First-principles data

Formula  Symmetry  Theory  Total magnetic moment per atom [Bohr magnetons per atom]
Ti3WB4  Pmmm, #47  DFT-r2SCAN  0.00